Task: estimate the MEAM (force field) result for Pt₅Cu₇ in C2/m.
Answer: shear modulus (VRH average) 46.06 GPa, Young's modulus (Voigt–Reuss–Hill average) 127.3 GPa, polycrystalline Poisson's ratio ν (Hill average) 0.382, longitudinal sound velocity v_l (polycrystalline) 4.039 km s⁻¹, aggregate shear-wave velocity V_S 1.767 km s⁻¹ and Debye temperature from elastic constants 250.6 K

Task: estimate the HISS result for HfZrSe2Te2 in P-3m1.
Answer: mean density of states in a window of roughly ±0.4 eV centred on E_F 0.048 states/eV per atom

Q: What does PBEsol give for Pb substituting for In in In2V2O7 in C2/m (12.5% Pb)?
A: The total spin moment per cell is 7 μB and the largest atomic spin magnetic moment is 0.780 μB.

Q: What does HSE06+D3(BJ) give for bromine replacing selenium (BrSe) (site 2 of 4) in In₅Ga₃Se₄S₄ in P1 (site fraction 1/8) (remark: doubtful: it includes the strain energy of another functional's geometry)?
A: The ΔE_sub is 1.27 eV.

Q: What does PBEsol give for the (101) facet of LaGa₆ in P4/nbm (9.4 Å thick layer)?
A: The mean density of states in a window of roughly ±0.2 eV centred on E_F is 0.373 states/eV per atom.

Task: estimate the PET-OMat-S (machine-learned potential) result for the (110) surface of Y2CoAl in P4/mmm (7.2 Å film).
Answer: surface energy σ 1.13 J m⁻²

Q: What does HSE06 give for CsF₂ in I4/mmm?
A: The calculated widest DOS gap near the Fermi level E_F is 3.682 eV and the calculated highest occupied to lowest unoccupied eigenvalue gap is 3.682 eV.

Task: estimate the HSE06 result for fluorine replacing nitrogen (FN) in SiN₂ in Pa3̄ (site fraction 1/16).
Answer: lattice parameter along the a axis 4.447 angstrom, ⟨d_NN⟩ at the dopant site 1.906 angstrom and change in cell volume per atom 1.871 %